First-principles data

- Rh4PtGa5 (P4/mmm), (110) surface, 6.2 Å film: DFT-PBEsol E$_{surf}$ 1.54 J m⁻²
- NdTeCl (P4/nmm), (001) surface, 8.0 Å film: DFT-PBEsol E$_{surf}$ 0.45 J m⁻²
- wurtzite MgS (P63mc), (11-20) surface, 14.1 Å film: r²SCAN+D4 (remark: doubtful: it includes the strain energy of another functional's geometry) E$_{surf}$ 0.73 J m⁻²
- rhombohedral Ca-Ag-In-Ga compound Ca$_4$Ag$_2$InGa (No. 166), (11$\bar{2}$0)-oriented surface, film thickness 10.4 Å: PET-MAD-S 1.6 (machine-learned potential) E$_{surf}$ 0.67 J m⁻²
- tetragonal BaAuZn$_2$Si (barium gold zinc silicide) (No. 107), (100)-oriented surface, film thickness 6.6 Å: DFT (LDA) E$_{surf}$ 1.24 J m⁻²
- orthorhombic Ag$_2$CdSiSe$_2$Te$_2$ (No. 42), (110)-oriented surface, film thickness 9.1 Å: DFT-HSE06 E$_{surf}$ 0.35 J m⁻²
- Sr2NH (R-3m), (10-10) surface, 5.4 Å film: WC (remark: doubtful: it includes the strain energy of another functional's geometry) E$_{surf}$ 0.88 J m⁻²
- BaZrN2 (P4/nmm), (100) surface, 10.3 Å film: MACE-MPA-0 (machine-learned potential) E$_{surf}$ 0.98 J m⁻²
- tetragonal In$_4$GaAs$_4$Sb (No. 119), (100)-oriented surface, film thickness 6.5 Å: DFT (LDA) (remark: doubtful: it includes the strain energy of another functional's geometry) E$_{surf}$ 0.66 J m⁻²
- cubic Ti-Ta-Mo-Rh compound TiTaMoRh (No. 216), (110)-oriented surface, film thickness 8.8 Å: DFT-r2SCAN E$_{surf}$ 2.71 J m⁻²
- monoclinic La-Pd-Sn compound La$_4$Pd$_2$Sn$_5$ (No. 12), (110)-oriented surface, film thickness 8.6 Å: r²SCAN+SOC (remark: doubtful: it includes the strain energy of another functional's geometry) E$_{surf}$ 1.08 J m⁻²
- tetragonal BaCuAs (barium copper arsenide) (No. 109), (110)-oriented surface, film thickness 9.4 Å: DFT-HSE06 E$_{surf}$ 0.56 J m⁻²
- orthorhombic K$_5$H$_4$F (No. 71), (100)-oriented surface, film thickness 7.8 Å: DFT (LDA) (remark: doubtful: it includes the strain energy of another functional's geometry) E$_{surf}$ 0.38 J m⁻²
- CoAg2Cu (R3m), (11-20) surface, 5.4 Å film: DFT-r2SCAN E$_{surf}$ 1.20 J m⁻²
- trigonal La$_3$GeS$_2$ (No. 164), (11$\bar{2}$0)-oriented surface, film thickness 10.6 Å: DFT-HSE06 (remark: doubtful: it includes the strain energy of another functional's geometry) E$_{surf}$ 1.04 J m⁻²
- tetragonal Ca-Sc-Ta-Ir compound CaScTaIr$_2$ (No. 119), (100)-oriented surface, film thickness 4.3 Å: DFT-r2SCAN E$_{surf}$ 1.54 J m⁻²